Crystal & Space group & Case & Theory & Lowest optical phonon frequency at Γ (imaginary shown as negative) [cm-1] \\
\hline
tetragonal CaRuZn2 & P4/mmm & - & HSE & 135.0 \\
tetragonal AgBiOSe & P4/nmm & ε_biax = +1.5% in the (110) plane & HSE & -32.72 \\